DFT results

Crystal	Space group	Case	Functional	Remark	Result
quartz (silica)	P3₂21	+1% uniaxial strain along [0001]	Vashishta (force field)	-	E_strain 0.249 meV per atom; stress along the uniaxial loading direction (positive for tension) 0.610 GPa
MnSn₂ (manganese distannide)	I4/mcm	-0.75% biaxial strain in the (100) plane	PET-OMat-S (machine-learned potential)	-	E_strain 1.350 meV per atom; average in-plane stress (σ_xx + σ_yy)/2 (tensile > 0) -1.536 GPa
Ga4NPAs2	I-4	+2% biaxial strain in the (001) plane, other dimensions held	GGA-PBEsol	-	E_strain 9.196 meV per atom; average in-plane stress (σ_xx + σ_yy)/2 (tensile > 0) 3.815 GPa
CrW₃C₂N₂	Fmm2	+2.4% biaxial strain in the (001) plane, other dimensions held	GGA-PBEsol	doubtful	E_strain 33.67 meV per atom
Ge₄STe₃	Pm	+4.5% biaxial strain in the (010) plane	DFT-LDA	doubtful	E_strain 22.29 meV per atom
K₂TaNbO₆	P4/mmm	+1.8% shear strain between [001] and [100]	DFT-LDA	-	E_strain 1.194 meV per atom; τ_shear 1.774 GPa
CuAu-ordered GaAlN2	P-4m2	-3% uniaxial strain along [001]	PET-OMat-S (machine-learned potential)	-	E_strain 5.460 meV per atom; stress along the uniaxial loading direction (positive for tension) -4.999 GPa
GeSiC2	P3m1	+3.6% biaxial strain in the (11-20) plane, other dimensions held	GGA-PBEsol	doubtful	E_strain 44.53 meV per atom